Simulation summary

Compound, Case, Theory, Remark, Result
5-layer stack of WS2 in AbA BcB CaC AcA BaB stacking, "sites lettered from the bottom, anions in capitals", rev-vdW-DF2, not checked against measurements, "lattice constant a (taken from the isolated layer and kept fixed) 3.170 angstrom; interlayer adhesion energy per interface 22.63 meV/Å²; Δφ (electrostatic potential in vacuum, above minus below) -61.2 mV; perpendicular 2D polarization P_⊥ (positive from bottom to top) -0.542 pC/m"
4-layer stack of H-MoTe2 in AbA BcB CbC AcA stacking, "sites lettered from the bottom, anions in capitals", DFT-LDA, not checked against measurements, "lattice constant a (taken from the isolated layer and kept fixed) 3.465 angstrom; Δφ (electrostatic potential in vacuum, above minus below) 0.0 mV; perpendicular 2D polarization P_⊥ (positive from bottom to top) 0.000 pC/m"
"few-layer MoS₂ (N = 4, stacking order AbA BcB CbC BaB)", "sites lettered from the bottom, anions in capitals", rev-vdW-DF2, not checked against measurements, "lattice constant a (taken from the isolated layer and kept fixed) 3.163 angstrom; interlayer adhesion energy per interface 22.69 meV/Å²; Δφ (electrostatic potential in vacuum, above minus below) -126.1 mV; perpendicular 2D polarization P_⊥ (positive from bottom to top) -1.117 pC/m"
5-layer stack of BN in Ab Ba Cb Ba Ab stacking, "sites lettered from the bottom, anions in capitals", r²SCAN+rVV10, -, lattice constant a (taken from the isolated layer and kept fixed) 2.498 angstrom
single-layer In₂S₃ with an α-In₂Se₃-type structure, "relaxed from a polar start, fourfold metal below and sixfold above", DFT-LDA, not checked against measurements; another form is lower than the polar one, lattice parameter 3.825 angstrom; vertical centre-to-centre distance between the highest and lowest atoms 6.32 angstrom; height of the middle anion above the metals' mean 0.390 Å; perpendicular 2D polarization P_⊥ (positive from bottom to top) -13.56 pC/m; electrostatic potential offset of the upper vacuum from the lower vacuum -1.531 V
"sliding α-In₂Se₃ vdW bilayer (inner cation planes fourfold coordinated, initial stacking AcBbA BcCaB, final stacking AcBbA CaAbC)", "at +2% biaxial strain, sites lettered from the bottom, anions in capitals", optB86b-vdW, "not checked against measurements; a layer's own planes slip at some shifts, so it may keep its form only by symmetry", "in-plane lattice parameter a constrained to the monolayer value with the stated strain applied 4.128 angstrom; change in the electrostatic potential jump, upper minus lower vacuum -0.7 mV; half the magnitude of the change in 2D out-of-plane polarization on switching 0.003 pC/m"
MoS₂/MoS₂/WS₂ trilayer (bottom to top) with AbA CaC AbA stacking, "sites lettered from the bottom, anions in capitals, strained to a common lattice", optB86b-vdW, not checked against measurements, "lattice parameter 3.164 angstrom; interlayer adhesion energy per interface 25.12 meV/Å²; Δφ (electrostatic potential in vacuum, above minus below) 37.1 mV; perpendicular 2D polarization P_⊥ (positive from bottom to top) 0.328 pC/m"
AbA BaB AcA CaC stacking configuration of 4-layer WSe₂, "sites lettered from the bottom, anions in capitals", optB86b-vdW, not checked against measurements, "lattice constant a (taken from the isolated layer and kept fixed) 3.297 angstrom; interlayer adhesion energy per interface 25.20 meV/Å²; Δφ (electrostatic potential in vacuum, above minus below) -50.6 mV; perpendicular 2D polarization P_⊥ (positive from bottom to top) -0.448 pC/m"
AP-stacked bilayer SnS₂ along the sliding path from AbC AcB to AbC BaC, "under a vertical pressure of 2 GPa, sites lettered from the bottom, anions in capitals", rev-vdW-DF2, not checked against measurements, "lattice constant a (taken from the isolated layer and kept fixed) 3.676 angstrom; change in the electrostatic potential jump, upper minus lower vacuum -82.0 mV; half the magnitude of the change in 2D out-of-plane polarization on switching 0.363 pC/m; 2D elastic tensor component C11 of one layer 72.2 N/m; 2D elastic tensor component C12 of one layer 17.1 N/m"
3-layer stack of InSe in AbbA BccB CbbC stacking, "sites lettered from the bottom, anions in capitals", rev-vdW-DF2, not checked against measurements, "lattice constant a (taken from the isolated layer and kept fixed) 4.035 angstrom; interlayer adhesion energy per interface 15.69 meV/Å²; Δφ (electrostatic potential in vacuum, above minus below) -8.7 mV; perpendicular 2D polarization P_⊥ (positive from bottom to top) -0.077 pC/m"
an antiparallel bilayer of CdI2-type PbCl2 on InSe sliding from AbbA BaC to AbbA CbA stacking, "sites lettered from the bottom, anions in capitals, strained to a common lattice", DFT-LDA, not checked against measurements, "lattice parameter 4.011 angstrom; change in the electrostatic potential jump, upper minus lower vacuum 51.1 mV; half the magnitude of the change in 2D out-of-plane polarization on switching 0.226 pC/m; sliding barrier (out of AbbA BaC stacking) 19.08 meV per unit cell; sliding barrier per area (out of AbbA BaC stacking) 1.370 meV/Å²; sliding barrier (out of AbbA CbA stacking) 18.30 meV per unit cell"
"stack of MoSe2, WSe2 and WSe2 (bottom to top) in AbA BcB CaC stacking", "sites lettered from the bottom, anions in capitals, strained to a common lattice", optB86b-vdW, not checked against measurements, "lattice parameter 3.295 angstrom; interlayer adhesion energy per interface 24.74 meV/Å²; Δφ (electrostatic potential in vacuum, above minus below) -61.6 mV; perpendicular 2D polarization P_⊥ (positive from bottom to top) -0.545 pC/m"
a parallel bilayer of GaSe sliding from AbbA BccB to AbbA CaaC stacking, "sites lettered from the bottom, anions in capitals", r²SCAN+rVV10, -, lattice constant a (taken from the isolated layer and kept fixed) 3.751 angstrom
parallel PtS₂ (top)/HfS₂ (bottom) bilayer along the AbC AbC → AbC BcA sliding path, "sites lettered from the bottom, anions in capitals, strained to a common lattice", optB86b-vdW, not checked against measurements, "lattice parameter 3.576 angstrom; change in the electrostatic potential jump, upper minus lower vacuum 79.6 mV; half the magnitude of the change in 2D out-of-plane polarization on switching 0.352 pC/m"
0°-aligned MoSe₂ bilayer undergoing interlayer slip from AbA-BcB to AbA-CaC stacking, "under a vertical pressure of 1 GPa, sites lettered from the bottom, anions in capitals", DFT-LDA, not checked against measurements, "lattice constant a (taken from the isolated layer and kept fixed) 3.244 angstrom; change in the electrostatic potential jump, upper minus lower vacuum 168.9 mV; half the magnitude of the change in 2D out-of-plane polarization on switching 0.748 pC/m; interlayer slip barrier 28.43 meV per unit cell; lateral sliding barrier divided by the in-plane cell area 3.119 meV/Å²; max. interlayer shear stress 847 MPa"
a bilayer of GaSe-type Ga2SSe (Se-Ga-Ga-S from the bottom) on H-MoTe2 sliding from AbA BccB to AbA CaaC stacking, "sites lettered from the bottom, anions in capitals, strained to a common lattice", r²SCAN+rVV10, not checked against measurements, "lattice parameter 3.600 angstrom; biaxial strain of the H-MoTe2 layer 1.8 %; biaxial strain of the GaSe-type Ga2SSe (Se-Ga-Ga-S from the bottom) layer -1.76 %; magnitude of the electrostatic potential step across a lone GaSe-type Ga2SSe layer on this lattice 0.215 V; change in the electrostatic potential jump, upper minus lower vacuum 57.3 mV; half the magnitude of the change in 2D out-of-plane polarization on switching 0.254 pC/m"